Computed values

CrBO3 in R-3c, (10-14) surface
functional: r²SCAN+U
surface energy σ: 1.21 J m-2

Ti3Ag5Au2C2 in P-3m1
functional: r2SCAN
electrical resistivity of a square nanowire 8 nm wide at 300 K (r2SCAN): 20.0 μΩ cm

GaAlO3 in Pna21
functional: r²SCAN, without spin-orbit coupling, over all directions
effective mass of electrons: 0.36 m0

Rb3Cu5O4 in P-1
functional: r2SCAN
modulus of elasticity in shear: 8 GPa
Young's modulus E: 21 GPa

LiSr6Mg23 (110) in Fm-3m
functional: r2SCAN
surface energy σ: 0.67 J m-2

Pr2ZnGe4 in Pnma
functional: r2SCAN
crystal density: 6.90 g/cm3
energy above the convex hull of competing phases: 14 meV atom⁻¹
density of states at the Fermi level: 0.25 per eV per atom

YSc2ZrTiN5 (10-17) in R3m
functional: r2SCAN
surface energy σ: 1.65 J m-2

YTiNbO6 in P21/c
functional: TASK
calculated band-gap energy: 4.20 eV

InSi2P in Pmn21
functional: r2SCAN
ε∞: 11.12

lanthanum dodecaboride in Fm-3m
functional: r2SCAN
magnetization M: 0.00 μB/atom

HfZr2TiPt4 in Pmm2
functional: r2SCAN
modulus of elasticity in shear: 58 GPa
Young's modulus E: 158 GPa

MgWSiO6 in P312
functional: r2SCAN
average volume per atom: 9.3 Å³ per atom

PtSn3Se4S4 in P-3m1
functional: r²SCAN+rVV10
E_f: -0.47 eV/atom

praseodymium(III) nitride (02-21) in R3m
functional: r²SCAN+rVV10
surface energy σ: 1.57 J m-2

KHg2F6 in R32
functional: r2SCAN
crystal density: 5.58 g/cm3
energy above the convex hull of competing phases: 60 meV atom⁻¹
E_coh: 2.55 eV/atom
density of states at the Fermi level: 0.27 per eV per atom

Ti2Ir4BeZn in R-3m, element: Zn
functional: r²SCAN, harmonic
single-axis r.m.s. atomic displacement √⟨u²⟩ of Zn at T = 298 K (r2SCAN meta-GGA): 0.064 Å

Ba4PtP2 in I-42d
functional: r²SCAN+rVV10
modulus of elasticity in shear: 20 GPa
Young's modulus E: 51 GPa

Ba3SrSc2Ta2O12 in P42/mcm
functional: r2SCAN
magnetization M: 0.00 μB/atom

digallium pentatelluride in Pnnm
functional: r²SCAN+rVV10
E_f: -0.28 eV/atom

ScTeI in Pmmn
functional: HSE06
calculated band-gap energy: 1.32 eV

CsCoMn2O6 in C2/m, temperature: 300
functional: r²SCAN+U
four-phonon scattering fraction for heat-carrying modes at 300 K from the Boltzmann transport equation with r2SCAN+U: 6.8 %
r2SCAN+U BTE phonon MFP at 50% thermal conductivity accumulation at 300 K: 40.1 nm

RbBa3O2 in Pmmn
functional: r2SCAN
absolute reflectance anisotropy between polarizations at 633 nm: 30 points
average interband ε2 from 800 to 2500 nm: 8.7
average C_abs/V of a small sphere in water (λ = 700–1350 nm): 37.9 μm² per μm³
average C_abs/V of a small sphere in water (λ = 400–700 nm): 20.8 μm² per μm³

ScIr3B in P63/mmc
functional: r2SCAN
E_f: -0.51 eV/atom

HgPb in P63/mmc
functional: r2SCAN
E_f: 0.04 eV/atom

Au3Hg in Pm-3m
functional: G₀W₀@r²SCAN
G0W0 quasiparticle lifetime of electrons 2 eV above the Fermi level: 19.4 fs
G0W0 electron inelastic mean free path at 2 eV: 22.2 nm
G0W0 electron inelastic mean free path at 5 eV: 5.2 nm
G0W0 quasiparticle lifetime of holes 2 eV below the Fermi level: 22.2 fs
G0W0 hole inelastic mean free path at 2 eV: 12.9 nm

KMgPO4 in P21
functional: DD-r²SCANH
Eg^dir − Eg (DD-r2SCANH): 0.00 eV

Cu2MgGeTe4 in I-42m
functional: HSE06
E_f: -0.40 eV/atom

mercury(I) molybdate in P2/c
functional: r²SCAN+rVV10
static dielectric constant: 15.9

Mg8Ti2CO9 in R-3m
functional: r²SCAN, for the best-conducting or the mean polarisation
energy ħω_pl of the lowest plasma resonance (highest-conductivity or mean polarisation): 1.61 eV

LiCuGaAlO4 in P3m1, temperature: 300
functional: Boltzmann equation in PET-MAD, on a structure that the potential relaxed and DFT didn't
MLIP-BTE ⟨κ_lat⟩ at 300 K: 10.45 W/m·K
lattice thermal conductivity along the most conductive direction at 300 K from the Boltzmann transport equation with a machine-learned potential: 13.33 W/m·K
lattice thermal conductivity along the least conductive direction at 300 K (BTE, machine-learned potential): 4.69 W/m·K
ratio of largest to smallest principal lattice thermal conductivity at 300 K from the phonon Boltzmann equation with a machine-learnt potential: 2.84
κL,avg (300 K, isotopically pure, BTE, MLIP): 10.69 W/m·K
mean relative phonon linewidth at 300 K (BTE, machine-learning potential): 2.74 %

MgAl2Te4 (001) in I-42m
functional: r²SCAN+rVV10
surface energy σ: 0.50 J m-2

MgTaN2 in P63/mmc
functional: r2SCAN
plasma energy (minimum over polarisation directions): 2.31 eV
median-to-maximum ratio of the plasma frequencies along the three principal axes: 1
flat-surface solar absorptance: 73 %
light transmittance τv of a layer of thickness 200 nm under daylight illumination: 16 %
plasmonic quality factor −ε1/ε2 at 555 nm: 0.00
spectral reflectance at 555 nm: 26 %